We ran GGA-PBEsol on antipolar orthorhombic Pbca ZrO$_2$ with cation fractions of 6.25% gadolinium and 6.25% niobium (no applied stress, one SQS realization with cell contents Zr$_{28}$Gd$_2$Nb$_2$O$_{64}$) (remark: not checked against measurements; 4f levels left out) and found that its theoretical band gap (counting any defect levels) is 3.2 eV.

We ran r²SCAN+rVV10 on TaCl$_5$ on the Si(100)-(2×1):F surface, one F on every dimer atom (0.85 intact molecules per nm²) and found that its shortest bond from adsorbate Ta to surface F is 2.29 Å and its largest change in Ta-Cl bond length on adsorption is 0.099 Å.

We ran transition-state theory on HSE06-D3(BJ)//r²SCAN+rVV10 on the reaction N-H* + Hf(MeCp)2Me(OMe) → N-Hf(MeCp)2Me* + MeOH (Hf(MeCp)2Me(OMe) = methoxo(methyl)bis(methylcyclopentadienyl)hafnium) at a full inhibitor layer of acetic acid (bound by AcOH + NH2* → C2H3O2* + NH3; 4.3 per nm²), less one molecule per cell, on amorphous Si$_3$N$_4$ with 4.3×10¹⁴ cm⁻² NH$_2$ and 4.3×10¹⁴ cm⁻² NH (1.16 nm² surface unit cell, gas-phase pressure of 10 Pa) (remark: not checked against measurements; a spectator ligand has slipped on or left its metal; its edge-sharing tetrahedra may be unusually reactive; one patch of a glass that a learned potential made; the slab has a lower form; with estimated vibrations) and found that its log10 of the net rate per site in s⁻¹, ignoring competing reactions (150 °C) is -21.7, its log10 of the net rate per site in s⁻¹, ignoring competing reactions (250 °C) is -18.6 and its log10 of the net rate per site in s⁻¹, ignoring competing reactions (350 °C) is -16.4.

We ran r²SCAN on an O atom (bonded to 1 In and 3 Zn; 3.96 Å from the defect) at interstitial H (charge -1; as a hydroxyl; nearest metals Ga at 2.5 Å, Zn at 2.5 Å, In at 2.7 Å, Zn at 3.0 Å and In at 3.1 Å) in low-density amorphous structure of InGaZnO$_4$ at 5.24 grams per cubic centimetre (remark: such values missed their lab check; a learned potential made the glass; it may ionize in a larger cell; metals trap two of the electrons, and in HSE06 such forms are almost never as stable as charge +1; includes a lasting rearrangement of the glass) and found that its quadrupole coupling C_Q of ¹⁷O is 1.21 MHz and its field-gradient asymmetry η is 0.42.

When thiophene adsorbed on bare Mo(110) (0.89 intact molecules per nm²) is calculated with r²SCAN+rVV10 (remark: at best metastable, as a reacted form is lower in r2SCAN+rVV10), the deformation energy of the surface is 0.23 eV, the deformation energy of the adsorbate is 2.38 eV, the interaction energy of the deformed adsorbate and surface is -5.49 eV and the nonlocal dispersion term of the adsorption energy is -0.60 eV.

We ran r²SCAN on an O atom (bonded to 2 In and 1 Zn at 1.94 to 2.10 Å) in amorphous In-Zn-O with In:Zn = 1:2 (no defects, quench #2) (remark: such values missed their lab check; a learned potential made the glass) and found that its quadrupole coupling C_Q of ¹⁷O is -3.78 MHz and its field-gradient asymmetry η is 0.74.

When cleavage of hydrogen from surface-bound SiHI$_3$, with SiI$_3$ and H both staying adsorbed, on NbSi$_2$(10$\bar{1}$2) terminated by silicon is calculated with harmonic transition-state theory on RPBE//rev-vdW-DF2 (remark: an adsorbate has partly split; the path may rise further; only an estimate, as no saddle converged), the log10 of the forward rate constant in s⁻¹ (200 °C) is 10.2, the log10 of the forward rate constant in s⁻¹ (300 °C) is 10.6 and the log10 of the forward rate constant in s⁻¹ (400 °C) is 10.9.

We ran r²SCAN-D4/SMD//B3LYP-D4 on the aqueous cleavage of the Si-O bond of SiF3-OAs(OH)2 (a cluster model of arsenic-doped oxide) by HF with H3O⁺ (associative mechanism, 3 additional explicit waters, preformed etchant complex at 1 mol/L) (remark: this method missed its lab check) and found that its Gibbs energy barrier at 25 °C (largest rise from the reactants or any minimum reached first) is 27.9 kJ/mol and its log10 of the Eyring rate per bond in s⁻¹ (25 °C, 1 mol/L of preassociated etchant) is 7.9.

We ran ωB97X-D3(BJ) on gaseous Hf(OMe)3⁺ (singlet, cation of: trimethoxohafnium) and found that its zero-point energy is 3.435 eV.

When atomic O adsorbed on bare NiSi(010), in the setting Pnma, whose b is the shortest axis (coverage 0.89 per nm²) is calculated with vdW-DF2 (remark: not checked against measurements; may include a relaxation of the slab itself; the thin slab distorts; the surface is metastable, as it has a lower form; a bond of the surface opens), the adsorption energy (negative if bound) is -6.37 eV and the adsorption energy (against half a free O2 molecule) is -3.67 eV.

When an O atom (neighbours Zn at 1.98 Å (which has 4 O), Zn at 2.02 Å (5 O), In at 2.14 Å (6 O), In at 2.28 Å (5 O); 2.56 Å from the defect) at interstitial H (charge -1; as H on metal; nearest metals In at 1.8 Å, Zn at 1.9 Å, In at 2.7 Å, Zn at 2.8 Å and Zn at 3.6 Å) in amorphous In-Ga-Zn-O (In:Ga:Zn = 5:1:3) is calculated with HSE06 on r²SCAN geometries (remark: such values missed their lab check; a learned potential made the glass; usually not the lowest form at this charge), the quadrupole coupling C_Q of ¹⁷O is 1.83 MHz and the field-gradient asymmetry η is 0.19.

When Cl$_\text{i}$ in Ta$_2$N (P$\bar{3}$1m) (kick-out configuration with Cl on the N site, in equilibrium with 1 bar Cl$_2$, provided no compound precipitates) is calculated with RPBE on rescaled r²SCAN geometries (remark: not checked against measurements; the lowest interstitial has a host atom off its site, which may take a high barrier to reach), the log10 of the solubility in Cl atoms per host atom (100 °C) is -82.5, the log10 of the solubility in Cl atoms per host atom (400 °C) is -48.1 and the log10 of the solubility in Cl atoms per host atom (800 °C) is -32.1.

When a full inhibitor layer of butylsilane (bound by SiH3(nBu) → SiC4H11* + ½ H2) on bare TiN(100) (1.78 nm² cell, 5.6 molecules per nm²) is calculated with optB88-vdW//r²SCAN+rVV10 (remark: r2SCAN+rVV10 missed its lab check on layers' densities and losses; its electronic state is in doubt; the full layer is unfavourable at 200 °C and 100 Pa), the mean reaction energy per molecule is -0.60 eV and the reaction energy of putting back the most weakly held molecule is -0.53 eV.

We ran PBEsol on HSE06 geometries on C$_\text{Al}$ in AlN (charge 0, spin 1/2, about Cs symmetry, nucleus: Al with 4 N at 1.87 to 2.00 Å, 3.08 Å from the atom with the most spin, mean of 2 alike) (remark: the isotropic part lacks core polarization) and found that its isotropic ²⁷Al hyperfine coupling a is 23.6 MHz and its axial ²⁷Al hyperfine coupling b (A∥ = a + 2b) is 1.72 MHz.

We ran collision theory for hard spheres 5 Å across on the gas-phase ligand exchange B(CH3)3 + AlH3 → BH(CH3)2 + AlH2(CH3) (remark: not checked against measurements; no saddle was found, and the real rate may be far lower) and found that its log10 of an upper bound on the rate constant in cm³ molecule⁻¹ s⁻¹ (100 °C, high-pressure limit) is -9.4, its log10 of an upper bound on the rate constant in cm³ molecule⁻¹ s⁻¹ (200 °C, high-pressure limit) is -9.3, its log10 of an upper bound on the rate constant in cm³ molecule⁻¹ s⁻¹ (300 °C, high-pressure limit) is -9.2 and its log10 of an upper bound on the rate constant in cm³ molecule⁻¹ s⁻¹ (400 °C, high-pressure limit) is -9.2.

When a freestanding [110]-oriented nanowire, 0.63 nm in diameter, of Ir (Fm$\bar{3}$m) (6 atoms/cell) is calculated with PBEsol on rescaled r²SCAN geometries (remark: this method missed its lab check on elements' work functions; the relaxation wasn't fully converged), the work function is 5.28 eV.